Computed values

FeI2 (P-3m1, No. 164), Ga_Fe, 1 in 8 by rev-vdW-DF2 => a 3.990 Å, cell length c 6.627 Å, average distance from the impurity site to the 6 nearest atoms 2.864 Å, relative change in volume per atom 1.514 %